Computed values

1. triclinic Co4Ni2Pd3Pt3 (P1, no. 1): r²SCAN V/N 13.2 Å³/atom
2. monoclinic AlAs2Ga5N4 (Cm, no. 8), neutral Ga monovacancy (V_Ga) (site 5 of 5), 36-atom cell: HSE06 calculated gap between the highest occupied and lowest unoccupied levels 0.000 eV
3. monoclinic GeSi7Ti6Zr2 (Cm, no. 8), neutral Si monovacancy (V_Si) (site 1 of 5), 32-atom cell, from the pure elements: LDA (remark: doubtful: it includes the strain energy of another functional's geometry) energy of formation 3.04 eV
4. tetragonal Ca3Mg4Sr (P4/mmm, no. 123), neutral Ca monovacancy (V_Ca) (site 1 of 3), 32-atom cell: r²SCAN mean outward displacement of first-shell atoms from the defect site -0.228 angstrom, maximum host-atom displacement Δr_max 0.229 angstrom
5. monoclinic CaI6Sr2 (C2/m, no. 12), nanosheet, 1 layer: vdW-DF2 VBM depth below vacuum 6.93 eV
6. tetragonal Ag2Pd5Zr (I4/mmm, no. 139), (100) face, 8.1 Å film: HSE06 E_vac − EF 4.42 eV
7. Ca2ScBiO6 (P21/c), (010) surface, 5.8 Å film: HSE06 electron affinity (EA) 3.56 eV
8. tetragonal PdPt8 (I4/mmm, no. 139), (110) face, 11.7 Å film: PET-MAD-S 1.6 (machine-learned potential) surface formation energy 1.90 J m-2